DFT results

Mo(CO)6 over Ir(111) partly covered by a (2×2) O adlayer of one-quarter monolayer in fcc threefold hollows (non-dissociative adsorption, θ = 0.98 nm⁻²) was studied in r2SCAN+rVV10 (remark: partly dissociated, with a bond stretched by over 18%; at best metastable, as a reacted form is lower in r2SCAN+rVV10; a bond of the surface opens), where its min. d(O–Ir), adsorbate O to surface Ir equals 2.31 Å, its min. d(Mo–O), adsorbate Mo to surface O equals 2.20 Å, its min. d(C–Ir), adsorbate C to surface Ir equals 1.79 Å, its min. d(C–O), adsorbate C to surface O equals 1.27 Å, its largest adsorption-induced change in Mo-C bond length equals 1.131 Å and its largest adsorption-induced change in C-O bond length equals 0.071 Å.